Calculated properties

- InGaZnO₄ (amorphous), Ga atom (bonded to 5 O; 3.95 Å from the defect) at interstitial H (charge -1; as H on metal; nearest metals Zn at 1.6 Å, Ga at 1.7 Å, Zn at 3.0 Å, Zn at 3.2 Å and Ga at 3.3 Å): LAK on r²SCAN geometries (remark: such values missed their lab check; a learned potential made the glass; usually not the lowest form at this charge) C_Q(⁷¹Ga) 14.4 MHz